DFT results

Crystal, Symmetry, Theory, Result
LiTaO2, P63/mmc, Boltzmann equation in r²SCAN, "share of the lattice thermal conductivity that is tunnelling between modes at 300 K by the Boltzmann equation in r2SCAN 0.38 %; ratio of the best direction's lattice thermal conductivity to the worst's at 300 K by the Boltzmann equation in r2SCAN 4.50; lattice thermal conductivity in r2SCAN at 300 K in the worst direction 8.00 W/(m K); mean width of the phonons, as a share of their frequency, at 300 K by the Boltzmann equation in r2SCAN 1.58 %; mean lattice thermal conductivity at 300 K by the Boltzmann equation in r2SCAN 26.68 W/(m K)"
SrV4S8, R3m, r2SCAN, depth of absorption at 30.4 nm by TDDFT 65.0 nm; depth of absorption at 58.4 nm by TDDFT 12.3 nm; reflectance at 30.4 nm by TDDFT 0.20 %; reflectance at 58.4 nm by TDDFT 14.2 %